transition-state theory on HSE06-D3(BJ)//r2SCAN+rVV10 run on amorphous HfO2 with 6.7 OH/nm², reaction Hf(NEtMe)4 → HfC12H32N4(H)* (in which the surface's O-H bond parts, with what it took from the surface in brackets; Hf(NEtMe)4 = tetrakis(ethylmethylamido)hafnium) at a full inhibitor layer of acetylacetone (enol) (bound by Hacac + OH* → C5H7O2* + H2O; 3.3 per nm²), less one molecule per cell,, 1.19 nm² periodic slab, gas held at 10 Pa (remark: not checked against measurements; a product has no bond to the surface, and might desorb; crowded by its periodic images; one patch of a glass that a learned potential made; the product can fall back, so it assumes a further step that takes 1 s; with estimated vibrations) finished: lg(r_net / s⁻¹) per site, competing pathways excluded, T = 150 °C = -21.3, lg(r_net / s⁻¹) per site, competing pathways excluded, T = 250 °C = -20.7, lg(r_net / s⁻¹) per site, competing pathways excluded, T = 350 °C = -20.3
rev-vdW-DF2//r2SCAN+rVV10 run on TiN(111) capped by 1 ML O in the next-layer N positions, with one in three O bearing H, reaction Ru(cymene)(chd) → Ru(cymene)* + chd (with further changes of bonds; Ru(cymene)(chd) = (1,3-cyclohexadiene)(p-cymene)ruthenium), slab cell with a surface area of 0.93 nm² (remark: r2SCAN+rVV10 missed its lab check on barriers; crowded by its periodic images; other bonds change too) finished: transition-state energy relative to the adsorbed state = 1.92 eV, transition-state energy relative to the separated reactants = 0.74 eV